First-principles data

crystal, space group, system, theory, remark, result
wurtzite GaN, P63mc, "Mn on Ga's site next to S on N's site, net spin 4 μB at charge +1 and 5 μB at charge 0, in a metastable form at charge +1", DD-r²SCAN, "the carrier changes its orbital on the way; such barriers missed their lab check, and real ones can be far lower", "ΔEb for electron capture, q = +1 (classical, from potential energy curves along the configuration coordinate) 0.91 eV; electron capture barrier from Marcus theory (initial charge state +1) 1.03 eV; hole capture barrier from Marcus theory (initial charge state 0) 0.14 eV"
rutile titanium dioxide, -, "Mo substituting for Ti (Mo_Ti), spin state with total moment 2 μB for defect charge 0 and 3 μB for defect charge -1, metastable form of the defect at charge 0", DD-r²SCAN, "the carrier changes its orbital on the way; depends on the cell's size; from an extrapolated curve; such barriers missed their lab check, and real ones can be far lower", "ΔEb for electron capture, q = 0 (classical, from potential energy curves along the configuration coordinate) 0.00 eV"
IGZO (InGaZnO4), P2/m, "complex of a Ga-on-Zn antisite defect and a Zn-site vacancy (Ga_Zn–V_Zn), ordered cation arrangement, net magnetization 1 μB (q = 0), 0 μB (q = -1)", HSE06, "one charge is never the lowest (negative U); the carrier changes its orbital on the way; such barriers missed their lab check, and real ones can be far lower", "ΔEb for electron capture, q = 0 (classical, from potential energy curves along the configuration coordinate) 0.22 eV; electron capture barrier from Marcus theory (initial charge state 0) 0.37 eV; hole capture barrier from Marcus theory (initial charge state -1) 0.00 eV"
β-gallium oxide, -, "complex of H at an interstitial site and a native O interstitial (H_i–O_i), net spin moment: 0 μB for charge +1, 1 μB for charge 0", r2SCAN, "a lower electronic state was found; one charge is never the lowest (negative U); one vibration describes it poorly; the host also self-traps holes; such barriers missed their lab check, and real ones can be far lower", "classical thermal barrier for hole capture from the 1D configuration-coordinate model, starting charge state 0 0.06 eV"
α-alumina, R-3c, "Sn substituting for Al (Sn_Al), net spin moment: 0 μB for charge +1, 1 μB for charge 0", HISS, "one charge is never the lowest (negative U); from an extrapolated curve; such barriers missed their lab check, and real ones can be far lower", "ΔEb for electron capture, q = +1 (classical, from potential energy curves along the configuration coordinate) 0.05 eV"
α-tin monoxide, P4/nmm, "O-site vacancy (V_O), net spin moment: 0 μB for charge +2, 1 μB for charge +1", DD-r²SCAN, "one charge is never the lowest (negative U); such barriers missed their lab check, and real ones can be far lower", "classical thermal barrier for hole capture from the 1D configuration-coordinate model, starting charge state +1 0.02 eV"
magnesium oxide (MgO), -, "Ga substituting for Mg (Ga_Mg), net spin moment: 1 μB for charge 0, 0 μB for charge -1", HISS, "one charge is never the lowest (negative U); such barriers missed their lab check, and real ones can be far lower", "ΔEb for electron capture, q = 0 (classical, from potential energy curves along the configuration coordinate) 0.00 eV; electron capture barrier from Marcus theory (initial charge state 0) 0.00 eV"
baddeleyite-type hafnium oxide, -, "complex of Sc substituting for Hf and an O-site vacancy (Sc_Hf–V_O), 4-fold Hf-coordinated O site, mean distance 2.20 Å, total magnetic moment 1 μB for q = 0 and 0 μB for q = -1, metastable configuration for q = 0", HISS, "such barriers missed their lab check, and real ones can be far lower", "ΔEb for electron capture, q = 0 (classical, from potential energy curves along the configuration coordinate) 0.20 eV; electron capture barrier from Marcus theory (initial charge state 0) 0.18 eV"